Calculated properties

Calculations on ordered PtCoSi0.75Ge0.25 in Pm with N12 yield an average DOS within approximately ±0.4 eV of the Fermi level of 0.689 states/eV per atom, a spin polarisation near the Fermi level of -30.27 % and a largest local spin magnetic moment μ_spin of 0.857 μ_B.